Relaxed structures from a DFT study of these cases:
- atomic P on the Pd(100) surface; 1.6 P atoms/nm²
- subsurface interstitial P under the Pd(100) surface; 1.6 P atoms/nm²
- inward diffusion of P at the Pd(100) surface; 1.6 P atoms/nm²
- outward diffusion of P at the Pd(100) surface; 1.6 P atoms/nm²
- the transition state for diffusion of P into the Pd(100) surface; 1.6 P atoms/nm²

They can include metastable forms, forms that only their symmetry keeps from distorting, and reference structures, such as a clean host or a free molecule. Many lattices were held, and may come from another functional. Learned potentials proposed many of the starting structures, and made any amorphous part.

A slab (1 P and 48 Pd atoms), relaxed in rev-vdW-DF2 with the first 16 atoms held:
49
Lattice="7.8173 0 0 0 7.8173 0 0 0 23.3" pbc="T T F"
Pd 0 0 5.5
Pd 3.909 0 5.5
Pd 1.954 1.954 5.5
Pd 5.863 1.954 5.5
Pd 0 3.909 5.5
Pd 3.909 3.909 5.5
Pd 1.954 5.863 5.5
Pd 5.863 5.863 5.5
Pd 1.954 0 7.454
Pd 5.863 0 7.454
Pd 0 1.954 7.454
Pd 3.909 1.954 7.454
Pd 1.954 3.909 7.454
Pd 5.863 3.909 7.454
Pd 0 5.863 7.454
Pd 3.909 5.863 7.454
Pd 0 0 9.404
Pd 3.909 0 9.388
Pd 1.958 1.951 9.399
Pd 5.859 1.951 9.399
Pd 0 3.909 9.407
Pd 3.908 3.908 9.405
Pd 1.958 5.866 9.399
Pd 5.859 5.866 9.399
Pd 0 1.941 11.344
Pd 1.967 3.908 11.344
Pd 5.85 3.908 11.344
Pd 0 5.875 11.344
Pd 5.841 -0.001 11.365
Pd 3.908 1.932 11.365
Pd 3.909 5.884 11.365
Pd 1.976 7.816 11.365
Pd 0 3.908 13.241
Pd 0 -0.001 13.291
Pd 1.958 1.95 13.312
Pd 5.859 1.95 13.312
Pd 3.909 3.908 13.291
Pd 1.958 5.866 13.312
Pd 5.859 5.866 13.312
Pd 3.908 -0.001 13.448
Pd 0.001 2.026 15.245
Pd 1.882 3.909 15.245
Pd 5.935 3.907 15.245
Pd 0 5.79 15.245
Pd 6.063 0 15.372
Pd 3.908 2.154 15.371
Pd 3.909 5.662 15.372
Pd 1.754 7.816 15.371
P 3.909 7.816 15.908

A slab (1 P and 48 Pd atoms), relaxed in rev-vdW-DF2 with the first 16 atoms held:
49
Lattice="7.8173 0 0 0 7.8173 0 0 0 23.3" pbc="T T F"
Pd 0 0 5.5
Pd 3.909 0 5.5
Pd 1.954 1.954 5.5
Pd 5.863 1.954 5.5
Pd 0 3.909 5.5
Pd 3.909 3.909 5.5
Pd 1.954 5.863 5.5
Pd 5.863 5.863 5.5
Pd 1.954 0 7.454
Pd 5.863 0 7.454
Pd 0 1.954 7.454
Pd 3.909 1.954 7.454
Pd 1.954 3.909 7.454
Pd 5.863 3.909 7.454
Pd 0 5.863 7.454
Pd 3.909 5.863 7.454
Pd 3.914 -0.001 9.404
Pd 7.812 -0.001 9.404
Pd 1.954 1.961 9.385
Pd 5.863 1.954 9.414
Pd 0 3.906 9.399
Pd 3.909 3.906 9.399
Pd 1.954 5.863 9.408
Pd 5.863 5.855 9.406
Pd 1.955 0.046 11.338
Pd 1.955 3.88 11.35
Pd 3.917 5.849 11.348
Pd 7.809 5.849 11.348
Pd 0.009 1.958 11.373
Pd 3.901 1.958 11.373
Pd 5.863 3.895 11.378
Pd 5.863 7.801 11.366
Pd 1.955 5.951 13.227
Pd 5.864 1.942 13.282
Pd 5.864 5.799 13.33
Pd 3.921 7.791 13.323
Pd 7.805 7.792 13.323
Pd 1.955 1.946 13.436
Pd 0.059 3.873 13.389
Pd 3.852 3.873 13.389
P 1.957 4.324 14.814
Pd 4.121 1.82 15.295
Pd 7.604 1.818 15.298
Pd 5.865 3.915 15.303
Pd 0.137 5.784 15.331
Pd 3.772 5.781 15.333
Pd 5.862 7.632 15.27
Pd 1.954 0.068 15.354
Pd 1.954 2.791 16.377

A slab (1 P and 48 Pd atoms), relaxed in rev-vdW-DF2 with the first 16 atoms held:
49
Lattice="7.8173 0 0 0 7.8173 0 0 0 23.3" pbc="T T F"
Pd 0 0 5.5
Pd 3.909 0 5.5
Pd 1.954 1.954 5.5
Pd 5.863 1.954 5.5
Pd 0 3.909 5.5
Pd 3.909 3.909 5.5
Pd 1.954 5.863 5.5
Pd 5.863 5.863 5.5
Pd 1.954 0 7.454
Pd 5.863 0 7.454
Pd 0 1.954 7.454
Pd 3.909 1.954 7.454
Pd 1.954 3.909 7.454
Pd 5.863 3.909 7.454
Pd 0 5.863 7.454
Pd 3.909 5.863 7.454
Pd 3.913 0.001 9.405
Pd 7.812 0.001 9.405
Pd 5.863 1.949 9.404
Pd 1.954 1.957 9.4
Pd 0.001 3.909 9.4
Pd 3.907 3.909 9.4
Pd 1.954 5.863 9.4
Pd 5.863 5.869 9.404
Pd 1.955 3.911 11.34
Pd 5.862 3.91 11.35
Pd 1.954 0.003 11.351
Pd 5.863 0.002 11.402
Pd 3.922 1.942 11.361
Pd 7.804 1.942 11.361
Pd 3.923 5.879 11.36
Pd 7.803 5.879 11.359
Pd 1.955 1.905 13.329
Pd 3.959 3.91 13.326
Pd 7.766 3.91 13.324
Pd 1.955 5.918 13.323
Pd 3.918 0.001 13.372
Pd 7.81 0.001 13.372
Pd 5.864 1.948 13.372
Pd 5.863 5.871 13.371
P 1.953 3.915 14.388
Pd 1.955 0.002 15.341
Pd 0.042 1.999 15.347
Pd 3.87 1.996 15.347
Pd 5.863 3.911 15.34
Pd 0.051 5.814 15.348
Pd 3.861 5.816 15.348
Pd 5.865 7.814 15.308
Pd 1.963 3.886 16.515

A slab (1 P and 48 Pd atoms), relaxed in rev-vdW-DF2 with the first 16 atoms held:
49
Lattice="7.8173 0 0 0 7.8173 0 0 0 23.3" pbc="T T F"
Pd 0 0 5.5
Pd 3.909 0 5.5
Pd 1.954 1.954 5.5
Pd 5.863 1.954 5.5
Pd 0 3.909 5.5
Pd 3.909 3.909 5.5
Pd 1.954 5.863 5.5
Pd 5.863 5.863 5.5
Pd 1.954 0 7.454
Pd 5.863 0 7.454
Pd 0 1.954 7.454
Pd 3.909 1.954 7.454
Pd 1.954 3.909 7.454
Pd 5.863 3.909 7.454
Pd 0 5.863 7.454
Pd 3.909 5.863 7.454
Pd 3.935 0 9.382
Pd 7.797 0 9.399
Pd 5.869 1.947 9.418
Pd 1.939 1.964 9.397
Pd 3.904 3.908 9.411
Pd 7.806 3.909 9.429
Pd 1.939 5.853 9.397
Pd 5.869 5.87 9.417
Pd 2.038 0 11.285
Pd 5.856 3.908 11.341
Pd 5.828 0 11.441
Pd 7.778 1.879 11.436
Pd 3.902 1.96 11.367
Pd 1.911 3.909 11.358
Pd 3.902 5.858 11.366
Pd 7.778 5.938 11.435
P 0.6 0 13.033
Pd 5.788 2.044 13.348
Pd 3.827 3.909 13.296
Pd 7.773 3.909 13.326
Pd 5.788 5.773 13.348
Pd 3.937 0 13.427
Pd 1.883 1.943 13.353
Pd 1.883 5.874 13.352
Pd 6.785 0 14.562
Pd 3.803 1.983 15.273
Pd 2.027 3.909 15.323
Pd 5.689 3.908 15.337
Pd 3.803 5.834 15.274
Pd 1.725 7.816 15.268
Pd 7.792 2.255 15.443
Pd 7.791 5.562 15.445
Pd 4.968 0.001 16.386

A slab (1 P and 48 Pd atoms), relaxed in rev-vdW-DF2 with the first 16 atoms held:
49
Lattice="7.8173 0 0 0 7.8173 0 0 0 23.3" pbc="T T F"
Pd 0 0 5.5
Pd 3.909 0 5.5
Pd 1.954 1.954 5.5
Pd 5.863 1.954 5.5
Pd 0 3.909 5.5
Pd 3.909 3.909 5.5
Pd 1.954 5.863 5.5
Pd 5.863 5.863 5.5
Pd 1.954 0 7.454
Pd 5.863 0 7.454
Pd 0 1.954 7.454
Pd 3.909 1.954 7.454
Pd 1.954 3.909 7.454
Pd 5.863 3.909 7.454
Pd 0 5.863 7.454
Pd 3.909 5.863 7.454
Pd 0 0 9.363
Pd 3.909 0 9.38
Pd 1.972 1.972 9.437
Pd 5.845 1.972 9.437
Pd 0 3.909 9.38
Pd 3.908 3.908 9.427
Pd 1.972 5.845 9.438
Pd 5.845 5.845 9.438
Pd 5.634 -0.001 11.47
Pd 3.908 2.021 11.48
Pd 0 2.183 11.469
Pd 2.022 3.908 11.48
Pd 5.795 3.908 11.48
Pd 0 5.633 11.47
Pd 3.908 5.795 11.481
Pd 2.183 7.816 11.47
P 0 0 11.589
Pd 1.951 1.95 13.517
Pd 5.865 1.95 13.517
Pd 3.909 3.907 13.496
Pd 1.952 5.864 13.517
Pd 5.865 5.864 13.517
Pd 0 3.907 13.566
Pd 3.908 7.816 13.566
Pd 0 7.815 13.774
Pd 0 2.023 15.541
Pd 3.908 1.984 15.46
Pd 1.986 3.907 15.46
Pd 5.831 3.907 15.46
Pd -0.001 5.791 15.541
Pd 3.909 5.83 15.46
Pd 2.024 7.815 15.541
Pd 5.793 7.816 15.541

A slab (1 P and 48 Pd atoms), relaxed in rev-vdW-DF2 with the first 16 atoms held:
49
Lattice="7.8173 0 0 0 7.8173 0 0 0 23.3" pbc="T T F"
Pd 0 0 5.5
Pd 3.909 0 5.5
Pd 1.954 1.954 5.5
Pd 5.863 1.954 5.5
Pd 0 3.909 5.5
Pd 3.909 3.909 5.5
Pd 1.954 5.863 5.5
Pd 5.863 5.863 5.5
Pd 1.954 0 7.454
Pd 5.863 0 7.454
Pd 0 1.954 7.454
Pd 3.909 1.954 7.454
Pd 1.954 3.909 7.454
Pd 5.863 3.909 7.454
Pd 0 5.863 7.454
Pd 3.909 5.863 7.454
Pd 0.007 0 9.386
Pd 3.91 0 9.409
Pd 1.952 1.954 9.398
Pd 5.863 1.959 9.404
Pd 3.902 3.909 9.406
Pd 7.816 3.909 9.415
Pd 1.952 5.863 9.398
Pd 5.863 5.858 9.404
Pd 1.928 0 11.348
Pd 5.911 0 11.344
Pd 3.898 1.963 11.348
Pd 3.898 5.854 11.348
Pd 0.001 1.945 11.374
Pd 1.94 3.909 11.374
Pd 5.847 3.908 11.369
Pd 0.001 5.873 11.374
Pd 3.992 0 13.23
Pd 5.837 1.963 13.329
Pd 3.848 3.909 13.331
Pd 7.799 3.909 13.286
Pd 5.837 5.855 13.329
Pd 0.008 0 13.447
Pd 1.919 1.912 13.378
Pd 1.92 5.906 13.378
P 2.326 0 14.778
Pd 3.814 1.806 15.334
Pd 7.683 2.168 15.302
Pd 1.962 3.909 15.304
Pd 5.672 3.908 15.271
Pd 7.682 5.649 15.302
Pd 3.815 6.01 15.334
Pd 5.93 0 15.353
Pd 0.843 0 16.391
